Simulation summary

crystal	system	functional	remark	result
an extra Y atom in amorphous silicon oxycarbide with 9% C and no H	Fermi level at mid-gap	r2SCAN+rVV10 on r2SCAN geometries	not checked against measurements; the glass is a bond-switching model	thermodynamically stable charge state 1 e
H$_{3}$PO$_{4}$ attack on a TiF$_{3}$-OTi(OH)$_{3}$ cluster representing TiO$_{2}$ with Ti–O bond rupture in aqueous medium	3 further explicit waters, etchant at 1 mol/L, a path on which the metal first binds the new group	PBE0-D3(BJ)/SMD//B3LYP-D4	this method missed its lab check; includes the metal's uptake of water; the metal may hold too few waters; forms with a further bridge, which can be much lower, were left out	Gibbs free energy change from the separated reactants to the product complex at 25 °C -27.3 kJ/mol